First-principles data

Mn + Sb system (two neutral atoms in free space), lowest electronic state found, head-on collision, by centre-of-mass energy
functional: scalar-relativistic LDA
remark: not checked against measurements
distance of closest approach (at 1000 eV): 0.613 Å
distance of closest approach (at 3000 eV): 0.4368 Å